Calculated properties

| Formula | Space group | Case | Theory | Remark | Result |
|---|---|---|---|---|---|
| CrTiNbN3 | P3m1 | +1% biaxial strain in the (11-20) plane | PBEsol | - | V/N 9.5 Å^3/atom |
| Hf3S5Se | - | 2D slab | PBEsol | - | mean in-plane stiffness (2D Young's modulus) 78.36 N/m |
| GaAl6SbAs6 | Cm | - | PET-MAD-S 1.6 (machine-learned potential) | without LO-TO splitting | highest-frequency Γ mode without LO–TO splitting 378 cm^-1 |
| ordered PbS0.4Se0.6 | C2/m | - | r2SCAN | doubtful | m_e* 0.16 m_0 |